crystal, space group, system, functional, remark, result
tetragonal PbTiO3, -, "Sc on the Pb site, 1 in 8", DFT (r2SCAN), doubtful: the result may have an error that comes from the set-up or the analysis, average distance from the dopant site to its 8 nearest neighbors 2.417 angstrom
NiCu5, #38, -, optB88-vdW, -, electronic density of states near the Fermi level (within about 0.4 eV) 0.498 states/eV per atom
NbW2Mo3, #65, -, HISS, -, electronic density of states near the Fermi level (within about 0.2 eV) 0.336 states/eV per atom
Hf4SiP, #124, -, rev-vdW-DF2, -, electronic density of states near the Fermi level (within about 0.4 eV) 0.404 states/eV per atom
Pd7ZnAs2Te2, C2/m, "Ni substituting for Pd (6-fold site), 1 in 28", DFT-PBEsol, -, energy of substitution 0.34 eV
Ti3Hf2C2N3, R-3m, "Sn substituting for Hf, 1 in 8", hybrid DFT (HSE06), -, electronic density of states near the Fermi level (within about 0.4 eV) 0.257 states/eV per atom
ordered Hf0.5Zr0.5STe, -, 2D form, DFT-PBEsol, -, WF 5.00 eV
Fe2Co2Ge(0001), #166, 4.1 Å film, DFT (LDA), -, WF 4.16 eV
TiRuIr2O8, #44, -, BLYP, -, V/N 11.2 Å³/atom
NpCl4(110), #141, 11.6 Å film, DFT-PBEsol, doubtful, calculated band-gap energy 0.00 eV
ordered NbWS3.5Te0.5, #1, "neutral missing Nb atom (4-fold site), 24-atom cell, from the pure elements", r2SCAN+D3(BJ), -, defect formation energy 4.66 eV
1T'-TaTe2, -, "La on the Ta site (site 2 of 2), 16.7% La", r2SCAN+D3(BJ), -, cell length a 15.02 angstrom; unit-cell parameter b 3.848 angstrom; unit-cell parameter c 9.477 angstrom; average distance from the dopant site to its 6 nearest neighbors 3.066 angstrom; change in cell volume per atom 8.663 %
CaCrMoO6, #8, -, DFT (r2SCAN), doubtful, formation energy from the elements -2.36 eV per atom
Cs2Sb2Al2O7(10-10), #164, 9.9 Å film, BLYP, doubtful: it includes the strain energy of another functional's geometry, surface energy per unit area 0.90 J/m2
Nb2W4C3N3, #156, "Ta on the Nb site (next to 6 C), 25% Ta", DFT-PBEsol, -, electronic density of states near the Fermi level (within about 0.4 eV) 0.269 states/eV per atom
HfPd6In, #123, "neutral Pd-on-Hf antisite, 32-atom cell", DFT (r2SCAN), -, average nearest-neighbor outward relaxation at the defect site 0.007 angstrom; maximum atomic displacement in the host lattice 0.018 angstrom
MnFe4, #139, -, PET-OMat-S (machine-learned potential), -, elastic modulus C44 112.3 GPa; ν_VRH 0.288; polycrystalline longitudinal sound velocity 5.775 km/s; transverse sound velocity vt of the polycrystalline aggregate 3.151 km/s; Debye temperature from elastic wave velocities 467.0 K
L12 Ni3Al, -, "Pb on the Ni site, 1 in 24", DFT (r2SCAN), doubtful, energy of substitution 2.26 eV
Cs4ZnAs2(11-20), #166, 9.2 Å film, DFT (r2SCAN), -, calculated band-gap energy 0.66 eV
ZrTiSi, #157, "neutral missing Zr atom, 27-atom cell, from the pure elements", PET-MAD-S 1.6 (machine-learned potential), -, defect formation energy 4.18 eV
ScCuZnAl, #216, "neutral Sc-on-Zn antisite, 32-atom cell", DFT (r2SCAN), -, electronic density of states near the Fermi level (within about 0.4 eV) 0.374 states/eV per atom
ordered SrAuP0.5As0.5(11-20), #187, 4.4 Å film, DFT-PBEsol, -, surface energy per unit area 0.88 J/m2
WTi3O8, #5, -, r2SCAN+D3(BJ)-ATM, -, electronic density of states near the Fermi level (within about 0.4 eV) 0.417 states/eV per atom; spin polarization near the Fermi level 64.75 %; maximum atom-resolved spin moment 0.362 Bohr magnetons
CaC2-type BaO2, -, -, DFT-PBEsol, -, calculated band-gap energy 2.10 eV